Computed values

Calculations on Co2H2Ni13O32Zn15 (space group Cm) with r²SCAN+U (remark: the magnetic order is undecided) yield a largest atomic moment of 2.46 μB, a magnetisation of 0.54 T, a size of the spin polarisation at Fermi level of 100 % and a lead of parallel spins over the best other order of 1 meV per magnetic atom. Calculations on Al8Nb3Ti (space group P4/mmm) with r2SCAN (remark: the magnetic order is undecided) yield a largest atomic moment of 0.11 μB, a magnetisation of 0.00 T, a size of the spin polarisation at Fermi level of 2 % and a lead of parallel spins over the best other order of 0.0 meV per magnetic atom. With r2SCAN, we obtain for Ni2PtV2 (space group Immm) a largest atomic moment of 0.72 μB, a magnetisation of 0.00 T, a size of the spin polarisation at Fermi level of 0.00 % and a lead of parallel spins over the best other order of -5 meV per magnetic atom. Calculations on B2 YIr (space group Pm-3m) with r2SCAN (remark: the magnetic order is undecided) yield a largest atomic moment of 0.22 μB, a magnetisation of 0.00 T, a size of the spin polarisation at Fermi level of 0.00 % and a lead of parallel spins over the best other order of -3 meV per magnetic atom. With r2SCAN, we obtain for CoCuPd4Pt2 (space group P4/mmm) (remark: the magnetic order is undecided) a largest atomic moment of 2.31 μB, a magnetisation of 0.37 T, a size of the spin polarisation at Fermi level of 31 % and a lead of parallel spins over the best other order of 0.0 meV per magnetic atom. With r²SCAN+U, we obtain for MgMn3NiO8 (space group R-3m) a largest atomic moment of 2.69 μB, a magnetisation of 0.58 T and a lead of parallel spins over the best other order of -16 meV per magnetic atom. With r2SCAN, we obtain for SiTi2 (space group P6_3/mmc) (remark: the magnetic order is undecided) a largest atomic moment of 0.27 μB, a magnetisation of 0.00 T, a size of the spin polarisation at Fermi level of 0.00 % and a lead of parallel spins over the best other order of -2 meV per magnetic atom. With r²SCAN+rVV10, we obtain for GdBi17Te17Se18S (space group Cm) (remark: the magnetic order is undecided) a largest atomic moment of 7.01 μB, a magnetisation of 0.05 T and a lead of parallel spins over the best other order of 0.0 meV per magnetic atom.